{"formula": "Rb5Tl3O", "sg": "Cmcm", "xc": "DFT (r2SCAN)", "formation energy [eV/atom]": -0.49}
{"formula": "Ni3Cu", "sg": "P6_3/mmc", "xc": "DFT (r2SCAN)", "computed band gap [eV]": 0.00}
{"formula": "NbVMo2", "sg": "Fm-3m", "xc": "DFT (r2SCAN)", "states at the Fermi level [per eV per atom]": 0.60}
{"formula": "VMo8", "sg": "I4/mmm", "xc": "DFT (r2SCAN)", "interband ε2 (3 eV)": 24, "interband ε2 (5 eV)": 18}
{"formula": "Rb2MgZn2S4", "sg": "C2/m", "xc": "DFT (r2SCAN)", "hole mass (at 9° from c) [m_e]": 0.70, "hole mass (at 9° from the normal to the bc plane) [m_e]": 4.5, "hole mass (along b) [m_e]": 6.3}
{"formula": "PdInTe", "sg": "F-43m", "xc": "DFT (r2SCAN)", "formation energy [eV/atom]": -0.36}
{"formula": "ThPt3Si", "sg": "I4mm", "xc": "DFT (r2SCAN)", "states at Fermi level with spin-orbit coupling [per eV per atom]": 0.34}
{"formula": "Y4ScAg5", "sg": "P4/mmm", "xc": "DFT (r2SCAN)", "width of hyperbolic range [eV]": 0.00, "mean interband ε2 from 800 to 2500 nm": 28}